According to BLYP, Pt2CuAl (P4/mmm) has an average DOS within approximately ±0.4 eV of the Fermi level of 0.208 states/eV per atom.